First-principles data

Mg2Pd3P in R-3m by r²SCAN -> interband imaginary permittivity ε″ at 3 eV 9.4, interband imaginary permittivity ε″ at 5 eV 5.4
EuCu2 in Imma by r²SCAN -> interband imaginary permittivity ε″ at 0.5 eV 64, interband imaginary permittivity ε″ at 0.75 eV 52, interband imaginary permittivity ε″ at 1 eV 35, interband imaginary permittivity ε″ at 1.25 eV 28, interband imaginary permittivity ε″ at 1.5 eV 23, interband imaginary permittivity ε″ at 2 eV 16